First-principles data

- KSr2Hf2TiON5 (P4/nmm, #129): HSE calculated direct band gap 1.95 eV
- neodymium copper antimonide Nd3Cu3Sb4 (I-43d, #220): HSE (remark: 4f levels left out) calculated direct band gap 0.56 eV, calculated band gap in the presence of spin-orbit coupling 0.35 eV
- RaSi3O7 (P21, #4): HSE calculated direct band gap 6.39 eV, calculated band gap in the presence of spin-orbit coupling 6.31 eV, crystallographic density Dx 4.05 g/cc, decomposition energy ΔEd (compound minus competing phases) 20 meV per atom
- Y3SiN4H (I4/mcm): HSE calculated direct band gap 2.75 eV, calculated band gap in the presence of spin-orbit coupling 2.76 eV
- BeSn2Si2O7 (P-421m, #113): HSE calculated direct band gap 3.89 eV
- Sr6Mg2As2Te5 (R-3m, #166): HSE calculated direct band gap 2.62 eV, calculated band gap in the presence of spin-orbit coupling 1.89 eV
- RbTlScInO4 (P2/m, #10): HSE calculated direct band gap 1.86 eV, crystallographic density Dx 7.04 g/cc
- rhombohedral dibismuth tritelluride: HSE calculated direct band gap 0.86 eV [experimental value: smallest direct gap 0.18 eV]
- rubidium potassium copper selenide RbK3Cu4Se4 (P-3m1, #164): HSE calculated direct band gap 1.37 eV, calculated band gap in the presence of spin-orbit coupling 1.33 eV
- LiCdZnInS4 (P2/m, #10): HSE06+D3 calculated direct band gap 2.58 eV, calculated band gap in the presence of spin-orbit coupling 2.57 eV, crystallographic density Dx 4.10 g/cc, decomposition energy ΔEd (compound minus competing phases) 89 meV per atom
- dysprosium aluminum carbide DyAl3C3 (P-6m2, #187): r2SCAN+rVV10 (remark: 4f levels left out) calculated direct band gap 1.43 eV
- sodium scandium ruthenium iodide NaSc6RuI12 (R3, #146): HSE calculated direct band gap 1.19 eV
- CaZn(CO3)2 (Pmna, #53): PBE0 calculated direct band gap 6.49 eV, crystallographic density Dx 3.07 g/cc [experimental value: CaZn(CO3)2 (minrecordite, R-3): density 3.45 g/cm³]
- MoB2O6 (Pmn21): r²SCAN calculated direct band gap 3.60 eV
- CsBa3Mg7Al9N16 (P1): HSE calculated direct band gap 3.72 eV
- tantalum niobium oxide TaNbO5 (Pnma, #62): r2SCANh calculated direct band gap 3.82 eV, calculated band gap in the presence of spin-orbit coupling 3.80 eV, crystallographic density Dx 4.73 g/cc, decomposition energy ΔEd (compound minus competing phases) 91 meV per atom
- K3HI2 (Pnma, #62): HSE calculated direct band gap 4.16 eV, calculated band gap in the presence of spin-orbit coupling 4.10 eV
- Cs7KZr4Ti6Ge6O35Te (P1, #1): HSE calculated direct band gap 3.69 eV
- Y2O2(CO3) (yttrium dioxycarbonate) (Cmcm, #63): HSE calculated direct band gap 6.03 eV
- La2W3O12 (lanthanum(III) tungstate) (C2/c, #15): HSE calculated direct band gap 5.43 eV
- ordered Sn0.1Ge0.2Si0.7 (I-4m2, #119): HSE calculated direct band gap 0.60 eV, calculated band gap in the presence of spin-orbit coupling 0.51 eV
- ruthenium osmium silicide RuOsSi2 (P21, #4): r²SCAN calculated direct band gap 0.46 eV
- yttrium chromium oxide Y2CrO6 (P21/m, #11): HSE calculated direct band gap 3.32 eV
- Ta2MoO8 (Cmcm): HSE calculated direct band gap 2.52 eV, calculated band gap in the presence of spin-orbit coupling 2.49 eV
- Cs2K2MgIn2As4 (Pbcm, #57): HSE calculated direct band gap 1.76 eV
- Be7P3ON9 (Pmc21): HSE calculated direct band gap 6.69 eV
- Sc3InO6 (Ibca): r²SCAN calculated direct band gap 3.97 eV
- LuBiO4 (P21/c): HSE06+D3 calculated direct band gap 2.47 eV, calculated band gap in the presence of spin-orbit coupling 2.46 eV, crystallographic density Dx 9.79 g/cc, decomposition energy ΔEd (compound minus competing phases) 7 meV per atom
- In5SbAs4 (I-4): HSE calculated direct band gap 0.29 eV, crystallographic density Dx 5.56 g/cc
- Sr3LaSbTe2Se (R3m, #160): r2SCAN+rVV10 calculated direct band gap 1.38 eV
- HfZr2GeO8 (I-42m, #121): HSE calculated direct band gap 6.13 eV, calculated band gap in the presence of spin-orbit coupling 5.83 eV, crystallographic density Dx 7.16 g/cc, decomposition energy ΔEd (compound minus competing phases) 7 meV per atom
- ordered In0.5Ga0.5As (Pmc21, #26): HSE calculated direct band gap 0.75 eV, calculated band gap in the presence of spin-orbit coupling 0.66 eV [experimental value: In0.5Ga0.5As (alloy, F-43m): band gap 0.75 eV, band gap 0.81 eV]